With LAK on r2SCAN geometries, we obtain for a Zn atom (bonded to 4 O; 2.52 Å from the defect) at an O vacancy holding two H (charge +2; as one H on metal and a hydroxyl; the missing O was bonded to 3 In and 1 Ga; nearest metals In at 2.1 Å, In at 2.2 Å, Ga at 2.3 Å, In at 2.4 Å and Ga at 3.4 Å) in InGaZnO4 with an amorphous structure (remark: such values missed their lab check; a learned potential made the glass) an electric quadrupole interaction constant C_Q(⁶⁷Zn) of 16.3 MHz.